Within HISS, V_O near the SiO2/4H-SiC interface, polar (0001) and (000-1) faces (5.0 Å into the amorphous SiO2 from interface 1, the Si face (0001) of 4H-SiC against SiO2) (remark: one site in one model; shallow levels aren't counted) is found to have a stable charge with the Fermi level at the VBM of 4H-SiC of 2 e and a stable charge with the Fermi level at the CBM of 4H-SiC of 0.00 e.